Simulation summary

According to hybrid DFT (HSE06), Fr2CuAgO4 in Amm2 has a calculated band gap of 2.89 eV.
At the MACE-MPA-0+D3(BJ) (machine-learned potential) level, AgHg2InSe3S in Cm shows a bulk modulus of 36 GPa.
At the PBEsol+DMFT level, NiMg2O3 in P-3m1, no. 164 shows a calculated band gap of 5.85 eV.
According to DFT (r2SCAN), BiCo4In4Sb3 in P-43m, no. 215 has a density of states within about 0.4 eV of the Fermi energy of 0.745 states/eV per atom.
At the DFT (r2SCAN) level, OsThH6 in R-3m, no. 166 (+1% (10-10) biaxial strain) shows a lowest zone-center optical phonon frequency (negative if imaginary) of 58.11 cm^-1, a ⟨ε_∞⟩ of 8.148 and a polarization-averaged long-wavelength refractive index of 2.854.
According to DFT (PBEsol), PbFe5 in P-3m1, no. 164 has a lowest zone-center optical phonon frequency (negative if imaginary) of 123.9 cm^-1.
According to DFT (r2SCAN), Zn2HgBeMg2Te6 in C2, no. 5 (+2.25% shear deformation between [100] and [010]) has a lowest zone-center optical phonon frequency (negative if imaginary) of 35.05 cm^-1, a ⟨ε_∞⟩ of 7.244 and a polarization-averaged long-wavelength refractive index of 2.692.
According to hybrid DFT (HSE06), BAl4As4Sb in I-4m2, no. 119 (+4.5% shear deformation between [100] and [001]) has a calculated band gap of 0.96 eV.